Task: estimate the r2SCAN+U result for CrMnNbO6 [P4_2nm].
Answer: V/N 10.3 Å^3/atom

Q: What does r2SCAN give for Ga3Ge2PdY3 [P-62m]?
A: The D(E_F) is 0.38 per eV per atom.

Q: What does r2SCAN give for In2Sn2Sr [I4/mmm]?
A: The 5s orbital population per In atom (occupied states) is 1.1, the indium 5s band centre (filled states only, Fermi level at zero) is -6.08 eV, the 5p orbital population per In atom (occupied states) is 2.3, the indium 5p band centre (filled states only, Fermi level at zero) is -3.39 eV, the 5s orbital population per Sn atom (occupied states) is 1.5 and the tin 5s band centre (filled states only, Fermi level at zero) is -7.06 eV.

Q: What does r2SCAN give for Ag2CuZr [Pmm2]?
A: The rigidity modulus is 33.5 GPa, the Young's modulus is 91.4 GPa, the ν is 0.36, the density is 8.94 g/cm^3, the K is 112 GPa and the universal elastic anisotropy (A_U) is 2.9.

Q: What does r2SCAN give for HfO12P3V [R3c]?
A: The 2p orbital population per O atom (occupied states) is 5.0 and the oxygen 2p band centre (filled states only, valence band top at zero) is -2.92 eV.

Task: estimate the r2SCAN result for Fe3Sc2W [P6_3/mmc].
Answer: rigidity modulus 50.1 GPa, Young's modulus 132 GPa, ν 0.32, density 7.97 g/cm^3, K 123 GPa and universal elastic anisotropy (A_U) 0.28

Task: estimate the HSE06 result for Ge5SeS4 [C2/m].
Answer: theoretical energy gap 0.14 eV

Q: What does r2SCAN with spin–orbit coupling give for KSe2Y [R-3m]?
A: The spin splitting ΔE_VB is 0.00 meV, the linear-in-k valence-band spin-splitting parameter is 0.00 eV Å, the conduction-band spin splitting Δ_c is 0.00 meV and the CB spin-splitting coefficient α is 0.00 eV Å.

Task: estimate the r2SCAN result for AgAl2Mg2 [C2/m].
Answer: plasma energy 6.84 eV, rms band velocity at the Fermi level 10.2 ×10⁵ m/s, bulk resistivity × electron mean free path 11.6 ×10⁻¹⁶ Ω m², lowest free-carrier plasma energy 4.99 eV, plasma frequency along the direction where it is highest 7.77 eV and resistivity–mean free path product along the best axis 9.43 ×10⁻¹⁶ Ω m²

Task: estimate the r2SCAN result for A15 Cr3Ir.
Answer: imaginary part of the interband dielectric function at 0.5 eV 82, imaginary part of the interband dielectric function at 0.75 eV 52, imaginary part of the interband dielectric function at 1 eV 53, imaginary part of the interband dielectric function at 1.25 eV 39, imaginary part of the interband dielectric function at 1.5 eV 41 and imaginary part of the interband dielectric function at 2 eV 34

Task: estimate the r2SCAN result for Ca8Cu2In [C2/m].
Answer: unscreened plasma energy of the conduction electrons 2.36 eV, unscreened plasma energy (minimum over polarisation directions) 2.16 eV, lowest plasmon energy ħω_pl 9.60 eV, plasmonic quality factor −ε_1/ε_2 at 633 nm 0.84, solar absorptance at zero transmittance 34 % and T_lum (film thickness 10 nm) 45 %

Task: estimate the r2SCAN with spin–orbit coupling result for LaBeThN3 [P21/m].
Answer: spin splitting ΔE_VB 0.00 meV, linear-in-k valence-band spin-splitting parameter 0.00 eV Å, conduction-band spin splitting Δ_c 0.00 meV and CB spin-splitting coefficient α 0.00 eV Å

Q: What does r2SCAN+rVV10 give for La6PdSe5 [C2/m]?
A: The formation energy from the elements is -2.01 eV atom⁻¹.

Task: estimate the r2SCAN result for Au5Ge2La4 [P2/m].
Answer: imaginary part of the interband dielectric function at 0.5 eV 64, imaginary part of the interband dielectric function at 0.75 eV 38, imaginary part of the interband dielectric function at 1 eV 28, imaginary part of the interband dielectric function at 1.25 eV 21, imaginary part of the interband dielectric function at 1.5 eV 23 and imaginary part of the interband dielectric function at 2 eV 17

Task: estimate the r2SCAN result for Li3Se6Sm2Tm [C2/m].
Answer: m_h* (⊥ ab plane) 0.35 mₑ, b-axis hole effective mass 1.9 mₑ and m*_h,a 1.9 mₑ

Task: estimate the r2SCAN+rVV10 result for BaHfSe3 [P-1].
Answer: electron effective mass m* 0.27 mₑ